formula & symmetry & case & method & result & experiment \\
\hline
Cr4InGeC2(10-11) slab & P6_3/mmc & - & r2SCAN & surface energy 1.63 J/m² & - \\
Mn2HfAl & Fm-3m & (100) surface & r2SCAN & surface energy 1.71 J/m² & - \\
YMnTe3 & P-1 & - & r2SCAN+rVV10 & net magnetic moment 0.00 μB per atom & - \\
IrTe3 & P-31m & - & r2SCAN+rVV10 & net magnetic moment 0.00 μB per atom & - \\
Y2Ni2S5 & P4/mmm & - & r2SCAN+rVV10 & formation energy -1.29 eV per atom & - \\
YGa4N5 & Pmn2_1 & - & r2SCAN & net magnetic moment 0.00 μB per atom & - \\
ZnNi2GeO5 & Cmcm & - & r2SCAN+U & density 6.20 g/cm³; energy above competing phases 35 meV/atom & - \\
HfV6Rh & P4/nmm & - & r2SCAN & largest atomic moment 1.23 μB; magnetisation 0.00 T; size of the spin polarisation at Fermi level 0.00 %; lead of parallel spins over the best other order -13 meV per magnetic atom & - \\
AgNbO3 & Pm-3m & - & r2SCAN & density 6.65 g/cm³; energy above competing phases 45 meV/atom; cohesive energy 5.62 eV/atom & AgNbO3 (phase not stated): density 6.8 g/cm³ (theoretical (X-ray) density) \\
Hf5Fe2Cu & P4mm & - & r2SCAN & density 12.71 g/cm³; energy above competing phases 49 meV/atom; cohesive energy 5.73 eV/atom; states at Fermi level 0.54 per eV per atom & - \\
SrIn3 & P6_3/mmc & no spin & r2SCAN & states at Fermi level 0.573 per eV per atom & - \\
GaAlTeS & P6_3mc & - & G0W0 with spin-orbit coupling & calculated band gap 1.41 eV & - \\